Simulation summary

- CsY₅S₈ (#12): r2SCAN+rVV10 shifted to the HSE06 gap threshold energy for direct absorption of 1 per micrometer 3.36 eV, calculated absorption onset energy minus bandgap 0.26 eV, threshold energy for direct absorption of 10 per micrometer 3.86 eV, linear absorption coefficient (direct transitions, 589 nm) 0.00 per μm, ideal solar conversion efficiency of a 0.5 micron thick PV cell without phonon-assisted absorption 1.6 %
- PuSnBr₅ (#11): r2SCAN+rVV10 shifted to the HSE06 gap threshold energy for direct absorption of 1 per micrometer 2.84 eV, calculated absorption onset energy minus bandgap 0.04 eV, threshold energy for direct absorption of 10 per micrometer 4.75 eV, linear absorption coefficient (direct transitions, 589 nm) 0.00 per μm, ideal solar conversion efficiency of a 0.5 micron thick PV cell without phonon-assisted absorption 5.6 %
- K3Y2BiO6 (C2/m): r2SCAN shifted to the HSE06 gap threshold energy for direct absorption of 1 per micrometer 4.30 eV, calculated absorption onset energy minus bandgap 0.03 eV, threshold energy for direct absorption of 10 per micrometer 4.34 eV, linear absorption coefficient (direct transitions, 589 nm) 0.00 per μm, ideal solar conversion efficiency of a 0.5 micron thick PV cell without phonon-assisted absorption 0.0 %
- Na3LaS3 (R-3): r2SCAN+rVV10 shifted to the HSE06 gap threshold energy for direct absorption of 1 per micrometer 4.16 eV, calculated absorption onset energy minus bandgap 0.03 eV, threshold energy for direct absorption of 10 per micrometer 4.44 eV, linear absorption coefficient (direct transitions, 589 nm) 0.00 per μm, ideal solar conversion efficiency of a 0.5 micron thick PV cell without phonon-assisted absorption 0.0 %